Calculated properties

Within r²SCAN, a gadolinium-for-zirconium substitution in ordered Hf0.5Zr0.5O2 in P-1 (atomically ordered alloy) is found to have a number of unpaired electrons outside 4f shells in charge state +1 of 0.0, a number of unpaired electrons outside 4f shells in charge state 0 of 1 and a number of unpaired electrons outside 4f shells in charge state -1 of 0.0. Within r²SCAN, a substitutional gadolinium impurity in diamond (carbon) (remark: the spin is unsure) is found to have a number of unpaired electrons outside 4f shells in charge state +2 of 1, a number of unpaired electrons outside 4f shells in charge state 0 of 1 and a number of unpaired electrons outside 4f shells in charge state -1 of 0.0. A titanium-for-dysprosium substitution in bixbyite dysprosium oxide (at the 8a Wyckoff position with 6 O nearest neighbours, average distance 2.28 Å) was studied in r²SCAN (remark: the spin is unsure), where its number of unpaired electrons outside 4f shells in charge state +1 equals 0.0, its number of unpaired electrons outside 4f shells in charge state 0 equals 1 and its number of unpaired electrons outside 4f shells in charge state -1 equals 2.